1. Cs2NaCoC6N6 in Fm-3m: WC mh* (harmonic average over directions) 5.082 m_0
2. ThZrTiO6 (thorium zirconium titanium oxide) in Cm: r²SCAN+rVV10 mh* (harmonic average over directions) 1.562 m_0